Computed values

DFT-PBEsol predicts that tetragonal MnIr₃ in P4/mmm, tetragonal (remark: not the ground state) has a density of 19.53 g/cm³, a mean distance to the nearest neighbour of 2.666 Å, a lattice constant a of 3.771 Å, a lattice constant c of 3.776 Å and a mean distance from the Mn site to its 12 nearest neighbours of 2.668 Å.
HISS+SOC predicts that Mo3Cr5 in P4/mmm (remark: doubtful) has a density of states within about 0.2 eV of the Fermi level of 0.364 states/eV per atom.
SevenNet-0 (machine-learned potential) predicts that tetragonal TaWRu₃Co₃ in P4mm, tetragonal has a volume of 13.4 Å³ per atom.
DFT-PBEsol gives orthorhombic InScCu₂ in Immm, orthorhombic a density of states within about 0.4 eV of the Fermi level of 0.373 states/eV per atom and a highest zone-centre vibration of the computed cell of 239.1 cm⁻¹.
DFT-PBEsol predicts that LaRu2SiAs in I4mm has a volume of 17.7 Å³ per atom.
hybrid DFT (HSE06) predicts that tetragonal Sc₃Cu₂Zn in P4/mmm, tetragonal has a volume of 17.9 Å³ per atom.
mBEEF predicts that hexagonal Ba₂Zn₂SiIn in P-6m2, hexagonal has a density of states within about 0.2 eV of the Fermi level of 0.489 states/eV per atom.
MACE-MPA-0 (machine-learned potential) gives rhombohedral Sc₂SeTe in R-3m, rhombohedral an elastic constant C44 of 48.20 GPa, a Poisson's ratio (Hill average) of 0.260, a longitudinal speed of sound in a polycrystal of 4.580 km/s, a transverse speed of sound in a polycrystal of 2.608 km/s and an elastic Debye temperature of 303.2 K.
HISS gives orthorhombic TaGeSi in F222, orthorhombic a density of states within about 0.2 eV of the Fermi level of 0.193 states/eV per atom.
DSH gives monoclinic BaCaH₂O₂At₂ in Cm, monoclinic a theoretical smallest direct gap of 4.954 eV.
DFT-PBEsol gives orthorhombic TiSi₂C₃ in Pmm2, orthorhombic a volume of 11.2 Å³ per atom.
rVV10 gives trigonal Hf₂SnSSe₅ in P3m1, trigonal (ε = +2.4% along [11-20], all other strain components zero) a lowest optical phonon at the zone centre (negative if imaginary) of 16.33 cm⁻¹.